Simulation summary

GGA-PBEsol run on C diffusion along the Σ13 (431)[-111] symmetric tilt grain boundary in fcc Cu (remark: the same calculation in r2SCAN missed its lab check) finished: carbon interstitial migration energy in the [1̄11] direction = 0.88 eV, carbon interstitial migration energy in the [25̄7] direction = 1.15 eV
r²SCAN run on C solute diffusion along the fcc-Au Σ7 (321)/[1̄11] symmetric tilt GB (remark: this method missed its lab check) finished: carbon interstitial migration energy in the [1̄11] direction = 0.67 eV, carbon interstitial migration energy in the [14̄5] direction = 0.68 eV
r²SCAN run on C diffusion along the coincidence interface of Rh(111) with bcc Ta(110), 6:5 lattice match, 19.5° rotation, strains of -0.4% and -2.4% in Ta (remark: this method missed its lab check; an idealized interface; the defect probably lies lower away from the interface) finished: carbon interstitial migration energy in the [1̄01] direction = 0.90 eV, carbon interstitial migration energy in the [12̄1] direction = 0.90 eV
RPBE run on C diffusion along the Σ3 (110) twist grain boundary in bcc Mo (remark: the same calculation in r2SCAN missed its lab check) finished: carbon interstitial migration energy in the [11̄2] direction = 1.79 eV, carbon interstitial migration energy in the [11̄1̄] direction = 1.94 eV
RPBE run on C diffusion along the coincidence interface of Cu(001) with TiN(001), 13:9 coincidence cell, rotation angle 33.7°, TiN strained by 1.5% and 1.5% (remark: the same calculation in r2SCAN missed its lab check; an idealized interface) finished: carbon interstitial migration energy in the [110] direction = 1.10 eV, carbon interstitial migration energy in the [1̄10] direction = 1.10 eV
GGA-PBEsol run on C diffusion along the coincidence interface of W(001) with TiN(001), 8:9 coincidence cell, rotation angle 45°, TiN strained by -0.2% and -0.2% (remark: the same calculation in r2SCAN missed its lab check; an idealized interface) finished: carbon interstitial migration energy in the [010] direction = 1.66 eV, carbon interstitial migration energy in the [1̄00] direction = 1.66 eV